At the DFT (r2SCAN) level, V<sub>Ca</sub> (q = 0) in Ca<sub>2</sub>Cr<sub>3</sub>O<sub>8</sub> (C2/m) (26 atoms/cell) (remark: doubtful: the average over energy may be far from the value at the Fermi level itself, and can even change the other way) shows an electronic DOS in a window of about ±0.4 eV centered on the Fermi energy of 0.277 states/eV per atom.
At the HSE12s level, a (100)-oriented surface of ZrInTe (I4/mmm) (film thickness 6.0 Å) (remark: doubtful) shows an electronic DOS in a window of about ±0.2 eV centered on the Fermi energy of 0.619 states/eV per atom.
According to hybrid DFT (HSE06), WMoSTe<sub>3</sub> (P3m1) has a calculated maximum gap around the Fermi energy of 0.321 eV and a calculated energy gap between occupied and unoccupied states of 0.321 eV.
At the N12 level, Pb<sub>Cd</sub> (site 2 of 2) in MgCd<sub>2</sub>Te<sub>3</sub> (Cc) (1 of 12 replaced) (remark: doubtful: it includes the strain energy of another functional's geometry) shows a substitution energy of 0.7 eV.
At the DFT (r2SCAN) level, CrRu<sub>3</sub> (P6<sub>3</sub>/mmc) shows a lattice parameter a of 5.329 angstrom, a unit cell dimension c of 8.496 angstrom, a ρ<sub>calc</sub> of 11.29 g/cm³, a mean nearest-neighbour (NN) spacing of 2.613 angstrom and a shortest nearest-neighbor distance of 2.604 angstrom.
At the PBEsol+DMFT level, Ir<sub>Co</sub> (site 4 of 4) in FeCo<sub>7</sub>Pt<sub>8</sub> (C2/m) (1 of 21 replaced) shows a largest lasting magnetic moment of any d shell in the paramagnetic regime of 2.730 μB and a largest equal-time local magnetic moment of any d shell of 2.917 μB.
At the MACE-MPA-0 (machine-learned potential) level, TaRuAu (I4mm) shows a compression modulus of 200 GPa.
At the BEEF-vdW level, Ca<sub>Ni</sub> (q = 0) in CaNi<sub>4</sub>Au<sub>8</sub> (C2/m) (26 atoms/cell) shows an electronic DOS in a window of about ±0.4 eV centered on the Fermi energy of 0.657 states/eV per atom.
At the HSE12s+SOC level, a two-dimensional (2D) nanosheet of Ca<sub>2</sub>HgBr<sub>6</sub> (C2/m) (thickness 1 layer) shows an ionization energy of 8.0 eV.
At the r2SCAN+D3(BJ) level, a sheet of ε-InSe (P-6m2) (2 layers) shows an ionization energy of 5.9 eV.
At the r2SCAN+SOC level, a (110)-oriented surface of AgAuSn (F-43m) (film thickness 11.3 Å) (remark: doubtful) shows an electronic DOS in a window of about ±0.2 eV centered on the Fermi energy of 0.452 states/eV per atom.
According to DFT (r2SCAN), the (11-20) surface of SrRuOsO6 (P312) (7.9 Å film) (remark: doubtful) has a magnetization M of 0.1 μ_B/atom.
At the hybrid DFT (HSE06) level, Sr3Au4Al2 (C2/m) (remark: doubtful: it includes the strain energy of another functional's geometry) shows an E<sub>f</sub> of -0.7 eV/atom.
At the hybrid DFT (HSE06) level, Ag2In2STe2Se (C2) shows an E<sub>f</sub> of -0.5 eV/atom.
According to hybrid DFT (HSE06), a (001)-oriented surface of Rh<sub>3</sub>In (Pmmn) (film thickness 9.5 Å) has an electronic DOS in a window of about ±0.2 eV centered on the Fermi energy of 0.637 states/eV per atom.
At the DFT (r2SCAN) level, a (100)-oriented surface of Ca<sub>2</sub>Rh<sub>2</sub>Sb (C2/c) (film thickness 4.8 Å) shows a surface energy γ of 1.2 J/m^2.
At the DFT (r2SCAN) level, a (110)-oriented surface of Ca<sub>2</sub>Zn<sub>3</sub>Ge (Pmc2<sub>1</sub>) (film thickness 11.4 Å) shows a calculated E<sub>g</sub> of 0.0 eV.
According to DFT (r2SCAN), Ru<sub>Ca</sub> (q = 0) in Ca<sub>6</sub>RuO<sub>8</sub> (I4/mmm) (30 atoms/cell) has a M<sub>tot</sub> per cell of 4 μB and a maximum local spin moment of 1.279 μB.
At the rev-vdW-DF2 level, a sheet of InSb2Te4 (R-3m) (2 layers) shows a vacuum work function of 4.8 eV.
At the rev-vdW-DF2 level, a two-dimensional (2D) nanosheet of Lu<sub>2</sub>SnCl<sub>2</sub> (P-3m1) (number of layers: 2) shows a vacuum work function of 3.7 eV.
According to DFT (r2SCAN), a neutral Ga vacancy (5-fold site) in YCu2Ga2 (P4/nmm) (30-atom cell) has an electronic DOS in a window of about ±0.4 eV centered on the Fermi energy of 0.480 states/eV per atom.
According to DFT-PBEsol, a (10-10)-oriented surface of YPtSn (P-62m) (film thickness 6.4 Å) (remark: doubtful) has an electronic DOS in a window of about ±0.2 eV centered on the Fermi energy of 0.687 states/eV per atom.
At the DFT (r2SCAN) level, Zn substituting for Pt in ScRh2PtB (P2/m) (1 in 6) shows a lattice parameter a of 4.153 angstrom, a unit cell dimension b of 4.106 angstrom, a unit cell dimension c of 4.132 angstrom, an avg. dopant–NN distance (2 neighbors) of 2.337 angstrom and a change in cell volume per atom of 0.121 %.
According to DFT-PBEsol, a two-dimensional (2D) nanosheet of Hf<sub>2</sub>Se<sub>3</sub>Te (Pm) (number of layers: 2) has a calculated E<sub>g</sub> of 0.0 eV.